First-principles data

Compound; Symmetry; System; Theory; Remark; Result
ruthenium; P63/mmc; (0001) cleavage through a layer of substitutional Ti on Ru sites, 3.95 Ti atoms/nm² (1 per 4 primitive surface cells), charge-neutral supercell, cleaved between atomic layers 2.13 Å apart; RPBE on rescaled r2SCAN geometries; not checked against measurements; "change in the rigid work of separation per Ti atom (from the pure crystal's) -0.17 eV; peak traction (in rigid separation, estimated at r2SCAN's peak opening) 33.1 GPa; relative change in the peak traction (from the pure crystal's, estimated at r2SCAN's peak opening) -5.1 %"
SiF_ads + H_ads -> HF_ads + Si_ads on TaSi2(10-12) (Si-terminated); -; -; RPBE//rev-vdW-DF2; not checked against measurements; reaction energy (each species adsorbed separately) 1.30 eV
As on Se's site in free-standing monolayer 1T-ZrSe2; -; -; r2SCAN+rVV10; -; most stable charge with Fermi level in mid gap -1 e
otherwise H-terminated Si(110); -; "reaction SiCl2(g) → SiCl2* (addition to dangling bonds; the Si atom bridges the two sites) at two bonded surface atoms (bare Si and bare Si), surface cell area 1.25 nm²"; r2SCAN+rVV10; not checked against measurements; reaction energy (from the separated reactants to the product) -2.43 eV
single Co atom on free-standing monolayer 1H-WSe2 with a V_WSe3 vacancy complex (one W and three neighbouring Se, cut from the upper face); -; -; r2SCAN+rVV10; this method missed its lab check; "binding energy (at its deepest site, against the free atom, positive if bound) 4.98 eV; energy relative to the free atom (at the transition state for passing through) -4.78 eV; energy relative to bulk Co (at its deepest site) -0.09 eV; energy relative to bulk Co (at the transition state for passing through) 0.11 eV; energy relative to an adatom on the pristine sheet (at its deepest site) -3.27 eV; energy relative to an adatom on the pristine sheet (at the transition state for passing through) -3.07 eV"
atomic Cl adsorbed on diamond(111), with one H on each top C atom; -; coverage of 1.14 nm⁻²; r2SCAN+rVV10; "not checked against measurements; the gap nearly closes, so it's sensitive to the cell and method"; "adsorption energy (negative if bound) -1.21 eV; adsorption energy (against half a free Cl2 molecule) 0.10 eV"
Tm-substituted polar orthorhombic ZrO2 with Tm on 12.5% of cation sites and 3.12% of the O sites vacant to compensate it; -; zero pressure, one Zr28Tm4O62 SQS; r2SCAN; "not checked against measurements; the polar phase is strongly distorted"; mean optical permittivity 4.87
the gas-phase dissociative electron attachment e⁻ + PHEt → PEt + H⁻; -; -; B2GP-PLYP-D3(BJ)//ωB97X-D3(BJ); not checked against measurements; thermochemical threshold energy at 0 K 2.63 eV
2H-tungsten diselenide; -; Li replacing W, growth conditions chosen to minimise the dopant's formation energy, chemical potentials of -2.13 eV (Li) and -1.83 eV (W) referenced to the elements; r2SCAN+rVV10 with HSE06 band edges; "an unsure finite-size correction; not checked against measurements"; formation energy with Fermi level at valence band top (charge -4) 8.29 eV
gas-phase reaction Ru(C2H5)Cp(CO)2 + SiH(OSiH3)3 → Ru(Si(OSiH3)3)Cp(CO)2 + C2H6; -; "second reactant: a molecular model of a hydride; surface modeled: silica"; ωB97M-V//ωB97X-D3(BJ); "not checked against measurements; part of the path wasn't followed, so the barrier may be higher; a far lower saddle may exist"; activation enthalpy at 298 K (from separated reactants, singlet path) 114.2 kJ/mol
Si-rich a-SiN:H with 13 at.% H (Si52N56H16 model); -; reaction Si-N + H2 → Si-H + H-N of one molecule with one Si-N bond, attack on Si with 2 N and 2 Si neighbours at one 1.79 Å bond chosen for a low-lying transition state, the departing N joined to 3 Si at 112° and 115° to the bond; r2SCAN on r2SCAN+rVV10 geometries; "not checked against measurements; the glass is a bond-switching model"; energy of the molecule beside the bond before it reacts (relative to the free gas and the empty glass) 0.33 eV
HZO; Pc; missing Zr atom, total magnetic moment 1 μB for q = -3 and 0 μB for q = -4, metastable configuration at q = -4; HSE06; "one charge is never the lowest (negative U); the carrier changes its orbital on the way; the host also self-traps holes; such barriers missed their lab check, and real ones can be far lower"; Marcus capture barrier (hole capture at charge -4) 0.01 eV
pristine Cu(111); -; 1-octanethiol adsorbed, 1.48 nm² slab cell, gas phase at 10 Pa; transition-state theory on optB88-vdW//r2SCAN+rVV10; not checked against measurements; log10 of the equilibrium fractional coverage by the intact molecule, ignoring reactions (250 °C) -1.1
m-zirconia; -; Rh replacing Zr, total magnetic moment 3 μB for q = +2 and 2 μB for q = +1; HSE06; "the same atoms are lower as another defect; such energies were too low in their lab check"; vertical emission energy if radiative (electron capture at charge +2) 3.72 eV
surface reaction CHNH* → HCN* + H* on the Ni-terminated δ-Ni2Si(100) surface (axes b < a < c); -; -; optB88-vdW//rev-vdW-DF2; the same calculation in rev-vdW-DF2 missed its lab check; activation barrier from the adsorbed reactant 1.50 eV
H at an interstitial site in amorphous In-Ga oxide (In:Ga = 3:1 at. ratio); -; charge +1, hydroxyl configuration, O coordinated to Ga at 2.05 Å and In at 2.15 Å, second-nearest O to H at 1.98 Å; r2SCAN; "a learned potential made the glass; this method's wavenumbers just missed their lab check"; "harmonic O-H stretch wavenumber 3607 cm-1; O-H bond length 0.973 Å; Bader charge of H 0.58 e"